crystal	system	theory	remark	reaction Gibbs energy ΔrG at 25 °C [kJ mol⁻¹]
the aqueous reaction HCl + GeH2(GeH3)2 → GeHCl(GeH3)2 + H2	undissociated molecules at 1 mol/L in pure water, no explicit solvent	ωB97M-V/C-PCM//B3LYP-D4	checked against only a few measurements	-46.5
formation of Zn(OH)(OOH)(H2O)2 and In(OH)3(H2O) from H2O2 and Zn(OH)(OIn(OH)2(H2O))(H2O)2 in aqueous solution	non-ionized species at 1 mol·L⁻¹ in pure water, solvent not modeled explicitly	ωB97M-V/C-PCM//B3LYP-D4	checked against only a few measurements	79.6
solution-phase reaction HF + In(OH)2(AsH2)(H2O) → AsH3 + InF(OH)2(H2O) (solvent: water)	non-ionized species at 1 mol·L⁻¹ in pure water, solvent not modeled explicitly	PBE0-D3(BJ)/SMD//B3LYP-D4	checked against only a few measurements; the continuum hydrates HF too weakly	9.6
the aqueous reaction H2O2 + SiF(OH)2(OSiH3) → SiF(OH)2(OOH) + SiH3(OH)	undissociated molecules at 1 mol/L in pure water, no explicit solvent	PBE0-D3(BJ)/SMD//B3LYP-D4	checked against only a few measurements	35.3